Calculated properties

formula & case & functional & remark & result \\
\hline
cubic yttrium sesquioxide & pair made of a F dopant on an O site and an interstitial H atom, charge -1, spin 1/2, about C1 symmetry, nucleus: Y with 5 O at 2.20 to 2.34 Å and 1 F at 2.35 Å, with the most spin & DD-PBE0 on HSE06 geometries & - & Voronoi spin population of the atom 0.202 electrons \\
H-covered In0.5Ga0.5P(001) (2×2) & band of the Zn-C stretch of CH3 bonded to Zn (one mode per cell) at the reacting site after the step Zn(CH3)2(g) + H* → ZnCH3* + CH4(g) (at a surface P atom; with one H on each dimer), 1.3 nm² supercell & DFT-PBEsol & not checked against measurements; the product may have lower forms; rough, from few k-points & IR band intensity per simulation cell (sum over both field directions parallel to the surface) 8.1 km/mol \\
HCOO adsorbate on Ir(211) predosed with 1.6 hfac per square nanometre & 1.82 nm² cell, hfac: hexafluoroacetylacetonate & rev-vdW-DF2 & - & minimum bond length from adsorbed-species oxygen to surface iridium 2.05 Å; intramolecular O–C bond length of the adsorbed species 1.27 Å; intramolecular C–H bond length of the adsorbed species 1.10 Å \\
gaseous ZrO(OH) & name: hydroxooxozirconium & binary-encounter-Bethe (BEB) theory on G0W0 levels//ωB97X-D3(BJ) & not checked against measurements & total electron impact ionisation cross-section at 8 eV 0.301 Å²; total electron impact ionisation cross-section at 10 eV 0.774 Å²; total electron impact ionisation cross-section at 12 eV 1.32 Å²; total electron impact ionisation cross-section at 15 eV 2.67 Å²; total electron impact ionisation cross-section at 20 eV 4.55 Å²; total electron impact ionisation cross-section at 30 eV 6.81 Å² \\
gas-phase dissociative electron attachment e⁻ + MnCp(CO)(SMe2) → MnCp(CO)⁻ + Me2S & - & B2GP-PLYP-D3(BJ)//ωB97X-D3(BJ) & not checked against measurements; spin-contaminated & minimum energy thermochemically required for the reaction at 0 K 0.32 eV \\
interstitial Cl in amorphous In-Ga-Zn oxide (In:Ga:Zn = 1:2:1) & at a site where it rests at charge -1 as a chloride ion, with Cl bonded to Zn at 2.30 Å, In at 2.82 Å, Fermi level at the conduction band minimum, against ½Cl2 & DFT (r2SCAN) & a learned potential made the glass; not checked against measurements; one site in one model & energy of formation for charge state -1 -0.21 eV \\
an O vacancy with added S near the interface of amorphous HfO2 on amorphous In2O3 & 2.4 Å into the amorphous In2O3 from interface 1 & hybrid DFT (HSE06) & one site in one model; shallow levels aren't counted; the passivant doesn't stay bonded at the defect; a nearby site is lower; a lower state of another sort isn't counted; includes a wider rearrangement of the stack; a more oxidized form may be more stable & only stable charge state within the gap of amorphous In2O3 6 e \\
Pca2₁ Hf0.75Zr0.25O2 with 6.25% Gd on cation sites, compensated by vacancies on 1.56% of O sites & zero stress, single Hf23Zr7Gd2O63 SQS cell, homogeneous polarization switching with polar and spacer layers interchanged & DFT (LDA) & the same calculation in r2SCAN+rVV10 missed its lab check; real films switch at far lower fields & intrinsic switching field from the maximum slope of the energy path, forward 11.5 MV/cm; homogeneous-switching coercive field from the path's steepest slope, backward 8.7 MV/cm \\
pristine cobalt (0001) substrate & surface Co atom (bonded to H and 9 Co; level with the adsorbate-free surface's top heavy atom; one of 2 alike) beside the adsorbed product of the step BH3 → BH2* + H*, adsorbate coverage of 1.19 per nm² & PBEsol ΔSCF on r2SCAN+rVV10 geometries & its lab check passed, but had no case like this; the product may have lower forms; about the mean of a spin-split line & Co 2p3/2 core-level shift with respect to the substrate line -0.15 eV \\
gaseous MnCp(CO)2(NCMe) & name: (acetonitrile)dicarbonyl(cyclopentadienyl)manganese & binary-encounter-Bethe (BEB) theory on Hartree-Fock orbitals with an ωB97M-V threshold & not checked against measurements & total electron impact ionisation cross-section at 50 eV 23.3 Å²; total electron impact ionisation cross-section at 70 eV 25.5 Å²; total electron impact ionisation cross-section at 100 eV 25.6 Å²; total electron impact ionisation cross-section at 200 eV 21.5 Å²; total electron impact ionisation cross-section at 500 eV 13.2 Å²; total electron impact ionisation cross-section at 1000 eV 8.14 Å² \\
Cu substituting for one Ni atom at a depth of 1.4 Å in Al-terminated NiAl(100) & - & r2SCAN+rVV10 on rescaled rev-vdW-DF2 geometries & the same calculation in rev-vdW-DF2 missed its lab check on pure metals & energy of segregation from the corresponding site 4.3 Å deep to this site (negative if favorable) 0.02 eV \\
a Si vacancy near the interface of Si4O5N2 on Si(001) & 5.1 Å into the Si from interface 1, at a site bonded to 4 Si & hybrid DFT (HSE06) & one site in one model; one charge is only metastable; a nearby site is lower; a lower state of another sort isn't counted; this method missed its lab check & (0/-1) charge transition level above the Si VBM 1.15 eV; depth of the (0/-1) transition level below the Si conduction band edge -0.02 eV; Fermi level above the amorphous Si4O5N2 VBM at which charge states 0 and -1 have equal formation energy 3.66 eV; E_c − E(0/-1), amorphous Si4O5N2 2.35 eV \\